Calculated properties

PBEsol gives hexagonal Mo₂N₃W (P6̄m2, #187) ((112̄0) in-plane biaxial strain of -1%) a density of states within about 0.4 eV of the Fermi energy of 0.440 states/eV per atom, a strain energy per atom of 5.149 meV/atom and a mean in-plane normal stress in the tension-positive convention of -8.342 GPa.

LDA predicts that tetragonal Al₂FeLa₃O₉ (P4/mmm, #123) ((001) in-plane biaxial strain of -3%) (remark: doubtful) has a largest on-site spin moment of 2.167 μ_B.

GFN1-xTB (tight binding) predicts that an isolated sheet of PbSe (uniaxial strain of +1% in the sheet plane, transverse to the shortest primitive vector, no Poisson relaxation) (remark: without LO-TO splitting) has a top zone-centre optical mode of 200 cm-1.

GW (G0W0@PBE) gives SnGeO4 (Cmmm) (+3% biaxial strain in the (001) plane) a calculated lowest direct band-gap energy E_dir of 2.319 eV.